Calculated properties

* Rb3PuV2O8 (space group P-3m1): r²SCAN net magnetic moment μ 0.36 μB per atom
* La4ScMg5 (space group P4/mmm): r²SCAN net magnetic moment μ 0.00 μB per atom
* EuNi2B2C (space group I4/mmm): r²SCAN net magnetic moment μ 0.00 μB per atom
* ZnInCrSe4 (space group Imma): r²SCAN net magnetic moment μ 0.00 μB per atom
* Sr2RuN2 (space group C2/m): r²SCAN net magnetic moment μ 0.00 μB per atom
* NaMgMnBr5 (space group C2/c): r²SCAN+U+rVV10 net magnetic moment μ 0.00 μB per atom
* FeNi2Pt (space group I4/mmm): r²SCAN net magnetic moment μ 1.26 μB per atom
* V4Fe5Zn (space group P4/mmm): r²SCAN net magnetic moment μ 0.00 μB per atom
* PdGaTeO6 (space group C2/c): r²SCAN net magnetic moment μ 0.11 μB per atom
* Cu2Cr3TaS8 (space group R-3m): r²SCAN net magnetic moment μ 0.00 μB per atom
* CrMn3Co4 (space group I4/mmm): r²SCAN net magnetic moment μ 1.61 μB per atom
* Y3Ga2Al (space group Pnma): r²SCAN net magnetic moment μ 0.09 μB per atom
* Rb3BiPu3S8 (space group R-3m): r²SCAN+rVV10 net magnetic moment μ 0.93 μB per atom
* Ba6Rh2Ag (space group P-31m): r²SCAN net magnetic moment μ 0.04 μB per atom
* Co2Pt (space group Cmcm): r²SCAN net magnetic moment μ 1.40 μB per atom
* Sc3NiSi3 (space group Pnma): r²SCAN net magnetic moment μ 0.04 μB per atom